Compound, Symmetry, System, Functional, Remark, Result
monoclinic Ag2 Ge1 Te3, Cc, "(010) face, 13.3 Å film", mBEEF, doubtful: it includes the strain energy of another functional's geometry, surface energy γ 0.27 J/m²
TaNb6In, Pm-3, "neutral Ta vacancy, 32-atom cell", r2SCAN+D3(BJ)-ATM, -, DOS within ~0.4 eV of E_F 1.035 states/eV per atom
cubic ordered FeGa0.5Al0.5, Fm-3m, "neutral V_Fe, 32-atom cell", HLE17, -, DOS within ~0.4 eV of E_F 0.741 states/eV per atom; DOS spin polarization near E_F -55.97 %; total magnetization of the cell 29.05 Bohr magnetons; largest atomic spin magnetic moment 2.211 Bohr magnetons
orthorhombic Ag7 Cu1, Cmmm, "(100) face, 11.7 Å film", PET-OMat-S (machine-learned potential), -, surface energy γ 0.87 J/m²